* ZnAl2S4 in P-42m: GGA-PBEsol formation enthalpy -1.02 eV per atom
* TaNb3W2Zn2 in I4mm: optB88-vdW (remark: doubtful: it includes the strain energy of another functional's geometry) formation enthalpy -0.01 eV per atom